Simulation summary

Within r²SCAN molecular dynamics, the recoil ejection of HfF4 from the surface of rearranged form of fluorinated monoclinic HfO2(-111), with F, then modified (O replaced by 2 F: 4.6 per nm²) (HfF₄ incl. shared ligands, outward surface-normal recoil of 4.253 eV (one trajectory), 2 Hf-F, 2 F-Hf surface bonds, Hf 1.26 Å below the top atom, 1.31 nm² cell, 0 K) (remark: may be off, as the trajectory didn't conserve energy well) is found to have a sphere-integrated magnetic moment on the HfF₄ fragment after 32.04 fs of 0.00 μ_B, a sphere-integrated magnetic moment on the HfF₄ fragment after 71.04 fs of 0.00 μ_B, a sphere-integrated magnetic moment on the HfF₄ fragment after 119.04 fs of 0.00 μ_B, a sphere-integrated magnetic moment on the HfF₄ fragment after 185.04 fs of 0.00 μ_B, a sphere-integrated magnetic moment on the HfF₄ fragment after 263.04 fs of 0.00 μ_B and a sphere-integrated magnetic moment on the HfF₄ fragment after 359.03 fs of 0.00 μ_B.